BaSr2Cl6 [P-6] (-3% biaxial strain in the (0001) plane) was studied in BLYP, where its theoretical VBM–CBM gap equals 5.04 eV.